Simulation summary

ordered Hf₀.₅Zr₀.₅O₂ (space group Pc), Y_Hf-C_O pair, polar orthorhombic phase, Hf and Zr in alternate (001) planes, charge 0, spin 1/2, on the O site with 2 Hf and 2 Zr at a mean 2.19 Å, about C1 symmetry, nucleus: O with 1 C at 1.43 Å, 2 Zr at 2.17 to 2.22 Å and 2 Hf at 2.58 to 2.73 Å, 1.43 Å from the atom with the most spin by HSE06 (remark: this charge is never the stable one) => a_iso(¹⁷O) -11.7 MHz, electron–nuclear dipolar coupling constant T for ¹⁷O (A∥ = A_iso + 2T) -18.6 MHz, ¹⁷O quadrupole coupling constant -7.61 MHz, EFG asymmetry parameter η 0.13, spin-up minus spin-down electron count in the atom's Voronoi cell 0.106 electrons, site-projected net spin of s character (PAW sphere) 0.002 electrons
W atom dissolved interstitially in amorphous HfO₂, charge +3, Fermi level at mid-gap, mean over cells' lowest sites by r²SCAN+rVV10 on r²SCAN geometries (remark: not checked against measurements; a learned potential made the glass) => formation energy in the W-rich limit (bulk W reference) 1.80 eV, solution energy relative to an isolated W atom -6.55 eV
HfO₂ (space group Pca2₁), F_O-Al_Hf pair, charge +1, spin 1/2, on the O site with 3 Hf at a mean 2.10 Å, about C1 symmetry, nucleus: Hf with 7 O at 2.01 to 2.55 Å, 2.55 Å from the atom with the most spin by PBEsol on HSE06 geometries (remark: a lower, rearranged state exists; the electron may be partly the host's own) => spin-up minus spin-down electron count in the atom's Voronoi cell -0.001 electrons
periclase (MgO), Zn_Mg, net spin 1 μB at charge +1 and 0 μB at charge 0 by HISS (remark: such values missed their lab check) => vertical photoluminescence energy for electron capture at charge +1 6.46 eV, vertical optical ionization energy, hole to the valence band, initial charge state +1 1.35 eV
IrCl(CO) adsorbed on the I-precovered (4.9 nm⁻²), Al/Ir-terminated IrAl(110) surface, 1.02 nm² cell by r²SCAN+rVV10//rev-vdW-DF2 (remark: the same calculation in rev-vdW-DF2 missed its lab check on clean surfaces) => formation energy relative to Ir(s), CH₄(g), H₂O(g), HCl(g) and H₂(g) 1.31 eV, adsorption energy difference from the bare surface (positive if weaker) 0.52 eV
tetragonal polymorph of HfO₂ (P42/nmc) with 3.12% of its cation sites taken by Al and 3.12% by P, stress-free, one quasi-random Hf30AlPO64 cell by PBEsol (remark: the same calculation in r2SCAN+rVV10 missed its lab check; a more distorted form of the stress-free polar phase is lower; the tetragonal cell is distorted, and is tetragonal only on average) => energy referenced to the polar Pca21 structure -19.0 meV per formula unit
interstitial indium near the interface between amorphous SiO₂ and amorphous InGaZnO₄ in model 2, 0.6 Å into the amorphous SiO2 from interface 1, bonded to 6 O at charge +3, bonded to 6 O at charge +1 by HISS (remark: one site in one model; shallow levels aren't counted; includes a wider rearrangement of the stack) => q(EF = E_VBM), a-InGaZnO₄ 3 e, stable charge state with the Fermi level at the conduction band minimum of a-InGaZnO₄ 1 e
amorphous In-Zn oxide (In:Zn = 1:5), Zn atom (with a share of the trapped electrons; neighbours O at 2.00, 2.04 and 2.09 Å; nearest metal Zn at 2.60 Å; 4.53 Å from the defect) at interstitial H (charge -1; as a hydroxyl; nearest metals Zn at 2.5 Å, Zn at 2.5 Å, Zn at 2.5 Å, Zn at 2.6 Å and Zn at 3.1 Å) by r²SCAN (remark: not checked against measurements; a learned potential made the glass; it may ionize in a larger cell; metals trap two of the electrons, and in HSE06 such forms are almost never as stable as charge +1; without the cell's charged background, about 0.2 eV higher per unit of positive charge; with the core hole its sign may differ) => initial-state ΔBE(Zn 1s) vs. the Zn mean in the defect-free film 0.71 eV, change in the atom's initial-state Zn 1s binding energy on introducing the defect 0.66 eV